Computed values

Task: estimate the DFT (r2SCAN) result for TiSnO4 (Cmmm).
Answer: cell volume per atom 11.2 A^3/atom

Task: estimate the DFT (r2SCAN) result for In2TaO5 (I4/m, No. 87).
Answer: cell volume per atom 14.4 A^3/atom

Q: What does DFT (r2SCAN) give for Sr4C3 (P4/mmm, No. 123)?
A: The cell volume per atom is 32.0 A^3/atom.

Task: estimate the r2SCAN+rVV10 result for PdP (Pnma, No. 62) (no spin).
Answer: cell volume per atom 14.5 A^3/atom

Task: estimate the r2SCAN+rVV10 result for CsMoO3F (I-42m, No. 121).
Answer: cell volume per atom 16.5 A^3/atom

Q: What does DFT (r2SCAN) give for Cr2OsO6 (P4_2/mnm, No. 136)?
A: The cell volume per atom is 10.1 A^3/atom.

Q: What does r2SCAN+U give for Ni2MoO5 (P-1, No. 2)?
A: The cell volume per atom is 10.8 A^3/atom.

Q: What does r2SCAN+rVV10 give for Bi (R-3m)?
A: The cell volume per atom is 36.5 A^3/atom.